Crystal  Symmetry  Case  Functional  Remark  Result
monoclinic PtS$_{4}$Zr  P2/m  uniaxially strained by +3% along [001], zero transverse strain  PBE+D3(BJ)  without LO-TO splitting  top optical phonon 330 cm⁻¹
GaAlO3  R-3c  -  DFT (PBEsol)  -  energy of formation -2.4 eV per atom
trigonal Ir$_{2}$Ru  P-3m1  -  SevenNet-l3i5 (machine-learned potential)  -  energy of formation 0.0 eV per atom
orthorhombic Ge$_{5}$Si$_{3}$  Pmm2  uniaxially strained by +1.5% along [100], zero transverse strain  HSE06@PBE  -  calculated band gap 0.9 eV
orthorhombic N$_{2}$Ta$_{3}$W  Imm2  -  r2SCAN meta-GGA  -  energy of formation -0.8 eV per atom
CoCu3  P-6m2  -  DFT (PBE)  -  density of states within about 0.2 eV of the Fermi level 0.574 states/eV per atom; mean Fermi velocity 4.747 10⁵ m/s; spin polarisation near the Fermi level -42.64 %; largest spin moment on one atom 1.635 μB
trigonal GdO$_{3}$Y  P3m1  [1-100] axis strained uniaxially by -1%  PET-OMat-S+D3(BJ) (machine-learned potential)  -  energy relative to the unstrained cell 0.336 meV/atom; uniaxial stress, positive in tension -0.817 GPa
trigonal Mo$_{3}$N$_{4}$Zr  P-3m1  -  DFT (PBEsol)  -  energy of formation -0.8 eV per atom
monoclinic AlBP$_{2}$  C2/m  -  rev-vdW-DF2  -  density of states within about 0.2 eV of the Fermi level 0.260 states/eV per atom
monoclinic HfO$_{6}$SnSr$_{2}$  C2/m  -  DFT (PBEsol)  -  shortest distance from O to its first shell of neighbours 2.058 Å; longest distance from O to its first shell of neighbours 2.066 Å
tetragonal BGaP$_{2}$  P-4m2  -  r2SCAN+D3(BJ)  -  mean electron mass 0.26 electron masses
monoclinic Al$_{3}$GaN$_{4}$  Cm  (001) biaxial strain, ε$_{∥}$ = -2.25%, ε$_{⊥}$ = 0  MACE-MPA-0+D3(BJ) (machine-learned potential)  -  energy relative to the unstrained cell 14.93 meV/atom; mean in-plane stress, positive in tension -10.40 GPa